r2SCAN with independent particles and r2SCAN's gap gives ZrOTe in P4/nmm an electronic permittivity by independent particles of 10.60 and a spread of the onset of absorption between polarisations of 0.44 eV.

r2SCAN+rVV10 with independent particles and r2SCAN+rVV10's gap predicts that cubic rubidium hexaiodotellurate(IV) has an electronic permittivity by independent particles of 6.91 and a spread of the onset of absorption between polarisations of 0.00 eV.

r2SCAN+rVV10 with independent particles and HSE06's gap gives Br5SbZn4 in Pmm2 an electronic permittivity by independent particles of 4.60, a limiting solar efficiency of a film 500 nm thick of 10.9 % and an absorption coefficient at 589 nm of 0.33 per μm.

Measurements on GeTe (R3m) find an electronic permittivity of 37 (crystalline, degenerate p-type). r2SCAN with independent particles and optB86b-vdW's gap gives α-germanium monotelluride an electronic permittivity by independent particles of 40.12 and a spread of the onset of absorption between polarisations of 0.16 eV.

r2SCAN+rVV10 with independent particles and r2SCAN+rVV10's gap gives BrPb2S2Tl in C2/m (gap: own, wavelength: 589, thickness: 500) an electronic permittivity by independent particles of 9.06.

an independent-particle absorption spectrum (r2SCAN+rVV10, shifted to HSE06's gap) predicts that Br2Pd2S in I41/amd has an electronic permittivity by independent particles of 6.07, a spread of the onset of absorption between polarisations of 0.17 eV and a computed height of the onset of absorption above the band gap of 0.39 eV.

r2SCAN with independent particles and HSE06's gap predicts that Cs3AsO4 (cesium orthoarsenate) in I-42m (gap: HSE06, wavelength: 589, thickness: 500) has an electronic permittivity by independent particles of 2.76.

r2SCAN with independent particles and r2SCAN's gap gives RbCd2As2H in I4mm an electronic permittivity by independent particles of 9.28 and a spread of the onset of absorption between polarisations of 0.42 eV.

r2SCAN+rVV10 with independent particles and HSE06's gap gives lithium scandium indium chloride (LiScIn2Cl6) in Fm-3m an electronic permittivity by independent particles of 4.07, a Abbe number of 20.6, a spread of the onset of absorption between polarisations of 0.00 eV and an absorption coefficient at 589 nm of 0.00 per μm.

r2SCAN with independent particles and HSE06's gap predicts that Br2Cl6NaNb in P-1 (gap: HSE06, wavelength: 633, thickness: 500) has an electronic permittivity by independent particles of 4.22.

r2SCAN+rVV10 with independent particles and HSE06's gap gives Ga4SeS3 in P3m1 an electronic permittivity by independent particles of 6.40, a spread of the onset of absorption between polarisations of 1.06 eV, a limiting solar efficiency of a film 500 nm thick of 11.8 % and an absorption coefficient at 589 nm of 0.00 per μm.

an independent-particle absorption spectrum (r2SCAN+rVV10, shifted to HSE06's gap) gives rubidium tin fluoride (RbSn2F5) in Cm an electronic permittivity by independent particles of 3.60, a spread of the onset of absorption between polarisations of 0.01 eV and a computed height of the onset of absorption above the band gap of 0.52 eV.